First-principles data

unsupported (011) nanosheet comprising 12 cationic layers of antipolar Pbca-ZrO₂, indexing cell: 10.1 × 5.3 × 5.1 Å, adsorbates: none by one-shot HSE06 on r2SCAN+rVV10 orbitals and geometries (remark: this method missed its lab check; the k-mesh can miss a band edge) => IP (bulk VBM, average of both sides) 7.54 eV
cubic zinc sulfide, Va_S-Va_S pair, most favourable atomic arrangement for each defect charge by HSE06 (remark: not checked against measurements) => relaxation volume for q = +2, E_F at the VBM 6.0 Å^3, defect relaxation volume in charge state +2 at E_F = E_CBM 26.2 Å^3, min. slope of formation energy vs. (001) biaxial tensile strain across orientational variants of the defect, q = +2, E_F = VBM -59 meV/%, max. slope of formation energy vs. (001) biaxial tensile strain across orientational variants of the defect, q = +2, E_F = VBM 4 meV/%, dE_f/dε for uniaxial stress ∥ [110] (ε > 0 in tension, q = +2, E_F = E_VBM, min. over orientations) -31 meV/%, max. dE_f/dε over orientations (uniaxial stress ∥ [110], tensile ε > 0, q = +2, E_F = E_VBM) 35 meV/%
the gas-phase dissociative ionization e⁻ + SnCl3(NEt2) → SnCl2(NEt2)⁺ (as loosely held pieces) + Cl + 2 e⁻ by r2SCAN-D4//ωB97X-D3(BJ) (remark: not checked against measurements) => thermodynamic energy threshold E_thr at 0 K 9.40 eV
low-density non-crystalline InGaZnO₄ (mass density 5.24 g/cm³), Ga atom (bonded to 4 O at 1.77 to 1.93 Å), melt-quench model no. 1, without defects by r2SCAN with semicore states (remark: such values missed their lab check; a learned potential made the glass; the sign means little, as η is near 1) => ⁷¹Ga quadrupole coupling constant (C_Q) 23.6 MHz
gaseous TeCl(OtBu) by PBE0-D3(BJ) => Te-Cl bond length (central atom to ligand) 2.341 Å, Te-O bond length (central atom to ligand) 1.932 Å, IAO net atomic charge on the central tellurium atom 0.71 e, atoms-in-molecules (AIM) charge of the central Te atom 1.01 e
metal-insulator-metal stack (amorphous SiO₂, W(110) electrodes, O excess of 1.8 atoms/nm²), model's only Si atom bonded to two O, two W and one Si in the amorphous SiO2 in a stack by PBEsol on r2SCAN geometries (remark: atoms' shifts narrowly missed their lab check; one small model of the interface; the stack has a lower, rebuilt form; the shift's zero is unsure by a few tenths of an eV; the frozen core made Si's shifts 12% too large in test molecules) => initial-state Si 2p binding-energy shift (relative to the mean line 3 to 5.5 Å from the metal in the amorphous SiO2) -0.69 eV
Rh (rhodium) [No. 225], free-standing 1.1 nm thick (111) film, 5 atomic planes, ordered array of 8 H adatoms per nm² on the upper surface, at 300 K, current flow in the [12̄1] direction by RPBE on rescaled r2SCAN geometries (remark: not checked against measurements; functionals differ widely on its moments) => ballistic conductance per unit width G/W 23.8 G₀/nm, ballistic Landauer conductance per cross-sectional area G/A 1.66 ×10¹⁵ S/m², ballistic conductance per area normalized to the bulk value 0.735, conductivity relative to bulk at the same constant relaxation time 0.564, fraction of the adsorbate-free film's ballistic conductance along the same lattice direction 0.934
Ru(0001) (clean surface), C atom (bonded to 3 H and C; one of 3 alike) of intact adsorbed NEt3, areal coverage of 0.99 per square nanometer by PBEsol ΔSCF on r2SCAN+rVV10 geometries (remark: not checked against measurements; the hole is probably overscreened in this small cell; a charge-transfer final state, so the main line may lie higher) => core-level C 1s binding-energy shift (relative to C bonded to 3 H and C in gaseous NEt3, after adding the adsorbate-free surface's work function) 0.25 eV
NH₃ overlayer on NiAl(110) with both Al and Ni exposed, cell cross-section 0.94 nm^2 by harmonic free energies on rev-vdW-DF2 (remark: not checked against measurements; rough, and ignores reactions) => equilibrium θ under NH₃ (10 Pa, 200 °C) 0.0 per nm², equilibrium θ under NH₃ (10 Pa, 300 °C) 0.0 per nm², equilibrium θ under NH₃ (10 Pa, 400 °C) 0.0 per nm²
Ta on Mo's site in free-standing monolayer 2H-MoSe2 by rev-vdW-DF2 (remark: such values missed their lab check) => transition level ε(0/−1) measured from the VBM 0.43 eV, transition level ε(0/−1) measured down from the CBM 1.07 eV, (0/-1) transition level referenced to vacuum -5.11 eV
AlN (wurtzite), Mg content 16.7% and Ge content 16.7% of cation sites, zero external stress, random alloy modelled by one Al₃₂Mg₈Ge₈N₄₈ SQS by PBEsol => static dielectric constant perpendicular to c at fixed strain 8.83, static dielectric constant along c at fixed strain 10.17
IrClBr + Br channel of gas-phase IrClBr₂ dissociation by r2SCAN-D4//ωB97X-D3(BJ) (remark: not checked against measurements) => ΔE_diss(0 K) 2.31 eV
gas-phase electron-impact dissociative ionization BF₂I + e⁻ → F⁺ + BFI + 2e⁻ by PBE0-D3(BJ)//ωB97X-D3(BJ) (remark: not checked against measurements) => thermodynamic energy threshold E_thr at 0 K 24.35 eV
amorphous Al₂O₃ with 7.2 OH/nm², reaction OH* + Hhfac → hfac* + H2O (Hhfac = hexafluoroacetylacetone (enol)), simulation cell cross-section 1.11 nm² by HSE06-D3(BJ)//r2SCAN+rVV10 (remark: not checked against measurements; one patch of a glass that a learned potential made; the slab has a lower form) => reaction energy with the products still adsorbed, referenced to the separated reactants -1.32 eV, E(separated products) − E(separated reactants) -0.06 eV, by-product desorption energy 1.26 eV
Ir(111) surface with a 1/4 ML (2×2) oxygen overlayer in fcc hollow sites, N atom (in H4NSi3; bonded to 3 Si, and to Ir of the surface) of reacted trisilylamine (split into H4NSi3 (on Ir and O) and 5 × H (on Ir)), areal coverage of 0.98 per square nanometer by PBEsol ΔSCF on r2SCAN+rVV10 geometries (remark: its lab check passed, but had no case like this; other products may be lower) => E_B(N 1s) (E_F = 0, calibrated to one experimental line) 397.60 eV
Hf₀.₅Zr₀.₅O₂ (Pca2₁), (001) thin film, in-plane biaxial strain -2%, one Hf₁₆Zr₁₆O₆₄ quasirandom supercell, homogeneous ferroelectric switching with the path passing through the tetragonal polymorph by r2SCAN+rVV10 => V/N_cation at the transition state 32.63 Å^3, computed band gap (at the transition state) 4.85 eV